Simulation summary

The reaction Zr(NMe2)4 → C8H23N4Zr* + H* (by C-H scission, on the surface's metal atoms; Zr(NMe2)4 = tetrakis(dimethylamido)zirconium) on pristine TiN(100) (1.16 nm² cell) was studied in RPBE//r2SCAN+rVV10 (remark: not checked against measurements), where its E(adsorbed products) − E(separated reactants) equals 0.96 eV.

*Mo(NH2)(CO) → *Mo(NH2) + *CO on β-Mo2N(001) (Mo/N-terminated) was studied in optB88-vdW//rev-vdW-DF2 (remark: the same calculation in rev-vdW-DF2 missed its lab check), where its forward activation barrier from the adsorbed reactant equals 0.60 eV.

ferroelectric orthorhombic (Pca2_1) ZrO2(111) sandwiched between short-circuited V-terminated VN(111) electrodes (6 cation planes thick, rock-salt VN strained to fit the film, abrupt single-domain model, polarization counted from cubic fluorite) was studied in r2SCAN+rVV10 (remark: this method missed its lab check; the electrode is strained by up to 6.5%; an electrode reconstructed; includes any change in the interface's bonding), where its n-type Schottky barrier for P away from the electrode relative to P toward it equals -0.31 eV, its n-type SBH difference between polarization states (away from minus toward the electrode, scaled to large film thickness) equals -0.27 eV and its effective charge-screening length l_eff equals -0.038 Å.

the BN(a) → B(a) + N(a) dissociation step on the Si-terminated CoSi2(111) facet was studied in RPBE//rev-vdW-DF2 (remark: not checked against measurements; the surface itself rearranges), where its reaction energy with each species adsorbed separately equals 1.50 eV.

GaN:La (16.7 cat%), layered hexagonal structure with the layers fixed flat (stress-free, one quasi-random Ga40La8N48 cell) was studied in r2SCAN meta-GGA (remark: not checked against measurements), where its energy referenced to the wurtzite polymorph equals 400.1 meV per formula unit.

Within rev-vdW-DF2, the W cluster of 4 atoms on β-Si3N4(10-10) carrying 4.5 NH2/nm² and 4.5 NH/nm² (lowest form found, unreacted with the surface) (remark: the same calculation in r2SCAN+rVV10 missed its lab check; rests on an intact structure that is metastable against reacting with the surface) is found to have a formation energy per atom relative to the bulk metal of 3.68 eV, an E_bind per atom, free-atom reference (positive = stable) of 5.05 eV and a ΔE of fission into supported clusters of size 2 and 2 of 5.19 eV.

Within RPBE on rescaled r2SCAN geometries, a free-standing wire, 1.06 nm across and running along [010], of rhodium silicide in Pnma, orthorhombic (20 atoms per repeat, as Rh10Si10) (remark: this method missed its lab check on elements' work functions; partly reconstructed from the ideal cut) is found to have a Φ of 4.35 eV.

gaseous C6H4F (SMILES Fc1[c]cccc1) was studied in ωB97M-V//ωB97X-D3(BJ) (remark: not checked against measurements), where its EA_ad equals 1.78 eV.

Within rev-vdW-DF2, Ti(CH3NCH2)(N(CH3)2)2Cp adsorbed on Si-terminated C49-TiSi2(021) (axes a < c < b) is found to have a longest carbon-carbon bond length in the adsorbate of 1.43 Å.

The reaction GeH4(g) + Cl* → H* + GeH3Cl(g) (exchange with a surface group; the two bonds swap partners) at a surface Si atom on Cl-covered Si(111) (1.15 nm² cell) was studied in transition-state theory on RPBE//r2SCAN+rVV10 (remark: not checked against measurements), where its common logarithm of the barrier-crossing frequency per free site, in s⁻¹, from the gas at 1 Torr and 400 °C equals -18.3, its common logarithm of the barrier-crossing frequency per free site, in s⁻¹, from the gas at 1 Torr and 600 °C equals -13.5, its common logarithm of the barrier-crossing frequency per free site, in s⁻¹, from the gas at 1 Torr and 800 °C equals -10.4 and its common logarithm of the barrier-crossing frequency per free site, in s⁻¹, from the gas at 1 Torr and 1000 °C equals -8.3.

the gas-phase ion-pair formation e⁻ + HfCl2(NMe2) → HfCl(NMe2)⁺ + Cl⁻ + e⁻ was studied in B2GP-PLYP-D3(BJ)//ωB97X-D3(BJ) (remark: not checked against measurements), where its reaction threshold energy from thermochemistry at 0 K equals 8.19 eV.

Within r2SCAN meta-GGA, an O atom (bonded to 1 In and 2 Ga; 3.77 Å from the defect) at interstitial H (charge -1; as H on metal; nearest metals Zn at 1.7 Å, Zn at 1.7 Å, In at 2.7 Å, In at 3.2 Å and Zn at 3.4 Å) in a-In–Ga–Zn–O with cation ratio In:Ga:Zn = 2:1:2 (remark: not checked against measurements; a learned potential made the glass; usually not the lowest form at this charge; without the cell's charged background, about 0.2 eV higher per unit of positive charge; with the core hole its sign may differ) is found to have an initial-state contribution to the O 1s binding energy shift from the average over O atoms in the defect-free film of -0.50 eV and an initial-state O 1s core-level shift (CLS) from the same atom's binding energy in the pristine structure of -0.11 eV.

non-defect O atom near the interface of a-InGa3Zn2O8 with an a-Al2O3 overlayer (1.2 Å into the amorphous Al2O3 from interface 2, total charge +1, reaction: O-H → H on another O, sought towards the channel's middle) was studied in r2SCAN + harmonic transition-state theory (remark: one path at one site in one model; only H's modes are counted; no tunnelling; not checked against measurements), where its KIE (kH/kD) of the forward reaction at 125 °C equals 3.4 and its KIE (kH/kD) of the forward reaction at 400 °C equals 2.3.

Within LAK on r2SCAN geometries, a Ga atom (bonded to 4 O at 1.82 to 1.96 Å) in a-In–Ga–Zn–O with cation ratio In:Ga:Zn = 2:2:1 (defect-free, quenched sample 5) (remark: such values missed their lab check; a learned potential made the glass) is found to have a C_Q (e²qQ/h) of ⁷¹Ga of 14.9 MHz.

boron at the coincidence-lattice interface of iridium (111) with the (0001) face of β-phase Si3N4 (one solute atom per 1.60 nm², matched at 25:3 surface cells, rotated by 30°, Si3N4 strained by 3.2% and 3.2%) was studied in r2SCAN meta-GGA (remark: this method missed its lab check; an idealized interface, with no sites tried inside the Si3N4; the fracture surfaces are metastable; may not be fully relaxed; includes a transfer of charge that parted faces wouldn't have), where its Rice-Wang strengthening energy per solute atom (positive = strengthening, negative = embrittling), solute remaining on the Si3N4 surface equals 1.46 eV and its segregation-induced change in W_sep per unit area (solute staying on the Si3N4 fracture surface) equals 0.15 J/m2.

an O vacancy with added F near the interface of amorphous Al2O3 on amorphous In3GaZn2O8 (0.4 Å into the amorphous In3GaZn2O8 from interface 1) was studied in HISS (remark: one site in one model; a lower structure may be missing; not checked against measurements), where its binding energy with respect to atomic F (positive = exothermic binding) at EF = EV of amorphous In3GaZn2O8 equals 1.91 eV, its F binding energy with EF at midgap of a-In3GaZn2O8 (free-atom reference, positive = bound) equals 3.50 eV and its fluorine binding energy (positive when bound, relative to the free atom) for EF at the bottom of the conduction band of amorphous In3GaZn2O8 equals 5.10 eV.

INT2 for Ga–P cleavage by HBr in the GaP cluster model Ga(OH)2(H2O)-PH2 in aqueous solution (3 further explicit waters, etchant at 1 mol/L, its parts already together, a path on which the metal first binds the new group; at this point: with the bond whole and a new group other than water on the metal) was studied in B3LYP-D4/C-PCM, where its d(Ga–P) for the bond to the leaving group equals 2.652 Å, its d(Ga–Br) of the new bond equals 2.403 Å and its angle between the newly bound group and the leaving group at the reaction center equals 91 degrees.

Within PBE0-D3(BJ) on r2SCAN+rVV10 geometries, one Xe atom in amorphous SiO2 of low density (remark: not checked against measurements; the glass is a bond-switching model) is found to have an insertion energy at the most favorable site (from the gas phase, negative when bound, median across 5 cells) of -0.40 eV.

the transition state for diffusion of B into the Al-terminated θ-CuAl2(001) surface (1.4 B atoms/nm², between its most stable site up to 2.15 Å deep and that 2.15 to 4.3 Å deep) was studied in rev-vdW-DF2, where its vibrational wavenumber of B in the frozen host (lower of two modes normal to the path) equals 401 cm⁻¹ and its frozen-host vibration frequency of the boron atom for the harder of its two modes transverse to the path equals 604 cm⁻¹.

Within a collision-limit estimate on r2SCAN-D4//PBE0-D3(BJ), the gas-phase reaction ZrCl4(OH2) → ZrCl4 + H2O (remark: not checked against measurements) is found to have a log10 of the upper limit to the high-pressure-limit rate constant (s⁻¹) at 200 °C of 9.6, a log10 of the upper limit to the high-pressure-limit rate constant (s⁻¹) at 300 °C of 10.7 and a log10 of the upper limit to the high-pressure-limit rate constant (s⁻¹) at 400 °C of 11.4.

Within PBE0-D3(BJ), gaseous IrCp(vtms)(CO) (vtms: vinyltrimethylsilane) is found to have a dipole moment μ of 2.67 D, a highest occupied molecular orbital (HOMO) energy of -5.99 eV, a calculated frontier orbital energy gap of 5.63 eV, an E_ZPVE of 655.0 kJ mol⁻¹, a standard molar entropy S°_m(298 K) of 555 J/(mol K) and a harmonic vibrational frequency of the most intense IR band of 2080 cm⁻¹.

Within HSE06 hybrid DFT, Cl incorporated on the N sublattice (Cl_N) in zinc-blende boron nitride (with the pure elements as reservoirs) (remark: not checked against measurements) is found to have a defect formation enthalpy with the Fermi energy at midgap of 9.24 eV, a stable charge state q at midgap EF of 2 e, a formation energy at the VBM for charge state +2 of 3.45 eV, a formation energy at the VBM for charge state +1 of 7.96 eV, a formation energy at the VBM for charge state 0 of 13.02 eV and a formation energy at the VBM for charge state -1 of 18.54 eV.

Within HSE06 on r2SCAN+rVV10 geometries, Sr impurity replacing Hf at the 180° DW on (100) in the polar o-phase (Pca2_1) of HfO2 (with the tetragonal pattern kept and the polar layers in register, charge -2, defect at (0, 0, 0) of the non-polar parent's cell, one defect per 51 Å² of wall, wall moving with oxygen staying in its cation tetrahedron) (remark: not checked against measurements; the fixed cell favours places midway through a step; depends on the cell's width; no true barrier, as the top lies below an end in this method; uncorrected for its images' field, which can attract the wall) is found to have an energy barrier for the DW to step through the point defect, easy direction of motion of -0.006 eV and a harder-direction activation barrier for a domain-wall step across the defect of -0.006 eV.

Within r2SCAN meta-GGA, migration of Cu along a Σ3 [1-10](112) symmetric tilt grain boundary in fcc-Al (remark: this method missed its lab check; may depend on the cell's width) is found to have an activation energy for migration of the Cu–vacancy pair on Al sites along [1-10] of 0.86 eV.

Within scalar-relativistic ωB97M-V, a single gas-phase pair of neutral Ti and Y atoms (lowest electronic state found, relative to the separate atoms) (remark: not checked against measurements) is found to have an interaction potential at an internuclear distance of 0.25 Å of 9045.0 eV, an interaction potential at an internuclear distance of 0.3 Å of 5974.3 eV, an interaction potential at an internuclear distance of 0.35 Å of 4106.1 eV, an interaction potential at an internuclear distance of 0.4 Å of 2819.6 eV, an interaction potential at an internuclear distance of 0.45 Å of 2007.2 eV and an interaction potential at an internuclear distance of 0.5 Å of 1478.0 eV.

Within r2SCAN+rVV10, anatase TiO2 with 4 Ti replaced by Ta and 1 Ti vacancy per 12 f.u. (lowest arrangement found, stress-free, space group P1) (remark: not checked against measurements) is found to have an avg. bond distance for Ti of 1.949 Å, an effective CN of Ti atoms of 5.8, an avg. bond distance for Ta of 1.955 Å and an effective CN of Ta atoms of 5.6.

Within HSE06 hybrid DFT, interstitial O in amorphous In-Ga oxide (In:Ga = 3:1) (at a site where it rests at charge 0 as a peroxide ion, with O bonded to Ga at 2.04 Å, In at 2.14 Å, and O bonded to In at 2.16 Å, In at 2.32 Å, In at 2.40 Å, Fermi level at the conduction band minimum, against ½O2) (remark: a learned potential made the glass; not checked against measurements, and a related check on crystals missed; one site in one model) is found to have a formation energy at charge 0 of 0.96 eV and a formation energy at charge -2 of 0.03 eV.

Within harmonic transition-state theory on optB88-vdW//rev-vdW-DF2, Ir(C2H5)(CO)3* → Ir(C2H4)(CO)3* + H* on Al/Ir-terminated IrAl(110) (remark: the same calculation in rev-vdW-DF2 missed its lab check on barriers) is found to have a log10 of the rate constant of the forward reaction in s⁻¹ at 200 °C of 3.3, a log10 of the rate constant of the forward reaction in s⁻¹ at 300 °C of 4.9, a log10 of the rate constant of the forward reaction in s⁻¹ at 400 °C of 6.0 and a log10 of the reverse rate constant in s⁻¹ at 300 °C, per site at unit coverages of 1.9.

Within r2SCAN meta-GGA, an α-In2Se3-type monolayer of Ga2S3 (at +1% biaxial strain, in a form with sixfold metals and the middle anion centred (AbCaB), on the polar form's lattice) (remark: not checked against measurements) is found to have a ΔE relative to the polar phase of 538.00 meV per 5-atom cell.

Within LDA on r2SCAN+rVV10 geometries, an isolated slab of 7 cation layers cleaved from bulk α-Al2O3 (corundum, R-3c) along the (01-12) plane (indexed on a 4.8 × 4.8 × 13.0 Å cell, bare) (remark: not checked against measurements) is found to have a γ_surf (mean of both faces) of 2.46 J/m2, an energy relative to the bulk α (corundum, R-3c) phase of 533.8 meV per cation and a magnitude of the vacuum potential step across the slab of 1.77 eV.

Within r2SCAN meta-GGA, tungsten in Im-3m, cubic (in biaxial tension in (111), equal strains in the plane, free along its normal) (remark: past the first instability in r2SCAN) is found to have an in-plane Cauchy stress (σ1 + σ2)/2 under 24% biaxial strain of 50.8 GPa.

4H-SiC (P63mc) with Ge on 2.78% of the C sites (1.3×10²¹ cm⁻³) (periodic array of neutral dopants, site beside 4 Si (quasi-cubic), at the undoped r2SCAN lattice, site symmetry 3m, no spin-orbit coupling) was studied in HSE06 on r2SCAN geometries (remark: not checked against measurements; another form is close in energy, and other methods may prefer it; the valence band edge is ill-defined), where its calculated mean energy of the second-lowest impurity band in the gap (above the valence band edge) equals 0.54 eV, its calculated bottom of the second-lowest impurity band in the gap (above the valence band edge) equals 0.23 eV, its calculated top of the second-lowest impurity band in the gap (above the valence band edge) equals 0.72 eV, its filling of the second-lowest impurity band in the gap equals 100 %, its share on Ge of the second-lowest impurity band in the gap equals 27 % and its share on Ge's neighbors of the second-lowest impurity band in the gap equals 19 %.